DFT results

Q: What does HSE06 ΔSCF on r²SCAN+rVV10 geometries give for an I atom (in HfI3; bonded to Hf) of the adsorbed product of the step O-H* + HfI4 → O-HfI3* + HI on surface-hydroxylated m-HfO2(-111) (2.3 OH_t and 2.3 OH_br per nm²) (adsorption density 0.76 nm⁻²) (remark: its lab check passed, but had no case like this; the product may have lower forms)?
A: The binding energy E_b of the iodine 3d5/2 level with respect to the vacuum level of the surface without adsorbates (calibrated to one measured line) is 624.09 eV.

Task: estimate the r2SCAN result for interstitial H near the Al2O3/Al0.25Ga0.75N(0001) interface (2.4 Å into the amorphous Al2O3 from interface 1, the Ga face, (0001), of Al0.25Ga0.75N against Al2O3, bonded to 1 O at charge +1, bonded to 3 Al at charge -1, Fermi level at the VBM of Al0.25Ga0.75N, against H2 molecules) (remark: one site in one model; not checked against measurements).
Answer: defect formation energy in charge state 0 2.27 eV and defect formation energy in charge state -1 3.17 eV

Task: estimate the vdW-DF2 result for NH3 adsorbed on bare Ni(100) (coverage 1.04 per nm², intact).
Answer: d_min(N_ads-Ni_surf) 2.08 Å

Q: What does ωB97M-V//ωB97X-D3(BJ) give for the gas-phase dissociative ionization e⁻ + SiMe3Cl → SiMe2Cl + CH3⁺ + 2 e⁻ (remark: not checked against measurements)?
A: The thermochemical threshold at 0 K is 13.77 eV.

Task: estimate the PBEsol ΔSCF on r²SCAN+rVV10 geometries result for a C atom (in C8H20MoN3; bonded to 3 H and C; one of 6 alike) of the adsorbed product of the step O-Mo(NtBu)2(NMe2)* + NH3 → O-Mo(NtBu)2(NH2)* + HNMe2 (earlier: Mo(NtBu)2(NMe2)2 binds at O-H and loses NMe2 as HNMe2) on low-cristobalite SiO2 (101) facet terminated by single silanols at 4.9/nm² (adsorption density 0.61 nm⁻²) (remark: not checked against measurements; the product may have lower forms).
Answer: core-level C 1s binding-energy shift (relative to C bonded to 3 H and C in gaseous Mo(NtBu)2(NMe2)2) 0.26 eV

Task: estimate the PBEsol result for a lone W adatom on the Mn-alloyed Cu(100) surface, with Mn in 25% of top-layer sites (remark: not checked against measurements; a lower route may have been missed; the adatom is metastable, as it's lower once it enters or rearranges the surface; functionals disagree on its spin; the added element's arrangement is assumed).
Answer: adatom–substrate atom exchange barrier 0.793 eV

Q: What does rev-vdW-DF2 give for the H-transfer step from adsorbed CH2C(O)CHC(CH2)O to the Rh(211) surface, CH2C(O)CHC(CH2)O* → CH2C(O)CHC(CH)O* + H* (remark: not checked against measurements)?
A: The surface reaction energy ΔE, each adsorbate in its own cell is -0.08 eV.

Q: What does r²SCAN+rVV10//rev-vdW-DF2 give for the elementary step CH3N(CH2)CCH2* + * → CH2CN(CH2)CH2* + H* on NiSi2(111) with Si termination (remark: not checked against measurements)?
A: The surface reaction energy ΔE, each adsorbate in its own cell is 0.11 eV.

Task: estimate the rev-vdW-DF2 result for the band of the Si-H stretch of SiH bonded to three Si (3 modes per cell) at the reacting site before the step Cl* + H* → HCl(g) (at two bonded surface atoms (Si-Cl and Si-H)) on otherwise H-saturated Si(110) surface (computational cell 1.3 nm² in area) (remark: not checked against measurements).
Answer: infrared intensity per cell for polarization perpendicular to the surface 19 km/mol

Task: estimate the DD-r²SCAN result for P on O's site in InGaZnO4 (space group P2/m) (with its cations ordered, on the O site with 2 Ga + 2 Zn neighbours at a mean 2.03 Å, net spin 0 μB at charge +1 and 1 μB at charge 0, in a metastable form at charge +1) (remark: one charge is never the lowest (negative U); from an extrapolated curve; such values missed their lab check).
Answer: Franck–Condon shift d_FC in charge state 0, from the geometry of charge state +1 2.80 eV

Task: estimate the r²SCAN+rVV10 result for layered hexagonal (held flat) Al0.67Sc0.33N with Ga on 8.33% of the cation sites (clamped to the wurtzite phase's (0001) plane at +3% biaxial strain, one quasi-random Al28Sc16Ga4N48 cell) (remark: not checked against measurements).
Answer: relative energy (wurtzite film = 0) 82.5 meV per formula unit

Task: estimate the r²SCAN+rVV10//rev-vdW-DF2 result for HCN adsorbed on Si-terminated tetragonal MoSi2(112) (remark: the same calculation in rev-vdW-DF2 missed its lab check; the surface itself rearranges).
Answer: ΔE_ads (negative for stable adsorption) -1.81 eV and formation energy referenced to gas-phase CH4, NH3 and H2 1.77 eV

Task: estimate the ωB97M(2)//PBE0-D3(BJ) result for the gas-phase reaction TaF2 → TaF + F (remark: a ground state's spin is unsure; spin-orbit coupling is treated only roughly).
Answer: bond-breaking enthalpy at 298 K 652.1 kJ mol⁻¹

Q: What does harmonic transition-state theory on RPBE//rev-vdW-DF2 give for the dissociation step *CH3N(CH)NH2 → *CH3NCH + *NH2 on the (0001) facet of Co?
A: The log10 k_fwd (s⁻¹) at 200 °C is 9.7, the log10 k_fwd (s⁻¹) at 300 °C is 10.4, the log10 k_fwd (s⁻¹) at 400 °C is 10.9 and the log₁₀(k_−1/s⁻¹), reverse step, per site with θ = 1 for each reacting adsorbate, T = 300 °C is -5.0.

Task: estimate the r²SCAN+rVV10//rev-vdW-DF2 result for Si2H6 on Si-terminated C54 TiSi2(111) with 8.8 preadsorbed Br atoms per nm² (slab area 1.36 × 10⁻¹⁴ cm² per cell) (remark: the same calculation in rev-vdW-DF2 missed its lab check on clean surfaces; the surface itself rearranges; an adsorbed state may be short-lived; the layer has a lower arrangement that the search missed; may include a further rebuilding of the surface; the layer is metastable; it binds differently on the clean surface).
Answer: change in adsorption energy relative to the clean surface (positive = weaker binding) 0.31 eV

Q: What does ωB97M-V//r²SCAN+rVV10 give for the reaction Zn (adatom) + Ga (top layer) → Zn (top layer) + Ga (adatom) (an adatom's exchange into the top layer) on GaN(10-10) clean surface (slab model with a 1.32 nm² lateral cell) (remark: not checked against measurements)?
A: The energy of reaction is -0.31 eV.